Calculated properties

Compound; Symmetry; Functional; Result
triclinic (Br3)(AsF6); P-1; r2SCAN+rVV10; "As–F nearest-neighbor distance 1.72 Å; shortest Br–Br distance 2.30 Å"
monoclinic UTiO5; C2/c; r²SCAN; "U–O nearest-neighbor distance 1.88 Å; Ti–O nearest-neighbor distance 1.91 Å"
rhombohedral YCo2RuGa4; R-3m; r²SCAN; "Co–Ga nearest-neighbor distance 2.45 Å; Ru–Ga nearest-neighbor distance 2.52 Å; Y–Ga nearest-neighbor distance 2.97 Å"
rhombohedral Rb2CoMnCl6; R-3m; r2SCAN+U; "Co–Cl nearest-neighbor distance 2.46 Å; Mn–Cl nearest-neighbor distance 2.53 Å; Rb–Cl nearest-neighbor distance 3.52 Å"
tetragonal Pd6PtCu2; P42/mnm; r²SCAN; "Pd–Cu nearest-neighbor distance 2.71 Å; shortest Pd–Pd distance 2.71 Å; Pd–Pt nearest-neighbor distance 2.71 Å"
monoclinic La3Al2Ge4; C2/m; r²SCAN; "Al–Ge nearest-neighbor distance 2.51 Å; La–Ge nearest-neighbor distance 3.09 Å"
monoclinic LiVHP3O10; P2/c; r2SCAN+U; "H–O nearest-neighbor distance 1.21 Å; P–O nearest-neighbor distance 1.50 Å; V–O nearest-neighbor distance 1.97 Å; Li–O nearest-neighbor distance 2.08 Å"
Mo2Ru5GaB2; P4/mbm; r²SCAN; "Ru–B nearest-neighbor distance 2.13 Å; Ru–Ga nearest-neighbor distance 2.55 Å; Mo–B nearest-neighbor distance 2.58 Å"
SnSe; P63/mmc; r2SCAN+rVV10; Sn–Se nearest-neighbor distance 3.01 Å
triclinic C16H10O10Zn2; P-1; r2SCAN+rVV10; "H–O nearest-neighbor distance 0.98 Å; H–C nearest-neighbor distance 1.08 Å; C–O nearest-neighbor distance 1.26 Å; shortest C–C distance 1.38 Å; Zn–O nearest-neighbor distance 1.94 Å"
V12Zn3Al; Pmmm; r²SCAN; "shortest V–V distance 2.36 Å; V–Zn nearest-neighbor distance 2.67 Å; V–Al nearest-neighbor distance 2.68 Å"
La3RuC3; Cmcm; r²SCAN; "Ru–C nearest-neighbor distance 1.90 Å; La–C nearest-neighbor distance 2.55 Å"
triclinic C10H12O2S4W; P-1; r2SCAN+rVV10; "H–C nearest-neighbor distance 1.09 Å; C–O nearest-neighbor distance 1.15 Å; shortest C–C distance 1.37 Å; C–S nearest-neighbor distance 1.71 Å; W–C nearest-neighbor distance 1.99 Å"
tetragonal Ra3GaO5; I4/mcm; r²SCAN; "Ga–O nearest-neighbor distance 1.86 Å; Ra–O nearest-neighbor distance 2.70 Å"
orthorhombic Fe3NiRh4; Pmmm; r²SCAN; "Fe–Rh nearest-neighbor distance 2.53 Å; Ni–Rh nearest-neighbor distance 2.58 Å"
Ba4ZnPu3O12; P-1; r²SCAN; "Pu–O nearest-neighbor distance 2.05 Å; Zn–O nearest-neighbor distance 2.07 Å; Ba–O nearest-neighbor distance 2.78 Å"
rhombohedral La2Pt15Au2; R-3m; r²SCAN; "shortest Pt–Pt distance 2.66 Å; shortest Au–Au distance 2.75 Å; La–Au nearest-neighbor distance 3.19 Å"
Bi12AlO20; I23; r²SCAN; "Al–O nearest-neighbor distance 1.79 Å; Bi–O nearest-neighbor distance 2.07 Å"
monoclinic Ce2Tc3Cu; C2/m; r²SCAN; "shortest Tc–Tc distance 2.55 Å; Tc–Cu nearest-neighbor distance 2.72 Å; Ce–Tc nearest-neighbor distance 2.94 Å"
LaAu5Zn; I-4m2; r²SCAN; "Au–Zn nearest-neighbor distance 2.67 Å; shortest Au–Au distance 2.81 Å; La–Au nearest-neighbor distance 3.08 Å"
monoclinic GeSbCl; P2/m; r2SCAN+rVV10; "Ge–Cl nearest-neighbor distance 2.21 Å; Ge–Sb nearest-neighbor distance 2.67 Å"
triclinic C28H24N8O10Zn; P-1; r2SCAN+rVV10; Zn–N nearest-neighbor distance 2.12 Å
trigonal CePdI6; P-31m; r2SCAN+rVV10; "Pd–I nearest-neighbor distance 2.84 Å; Ce–I nearest-neighbor distance 3.01 Å"
rhombohedral PdPt3In4; R3; r²SCAN; "Pt–In nearest-neighbor distance 2.75 Å; Pd–In nearest-neighbor distance 2.76 Å"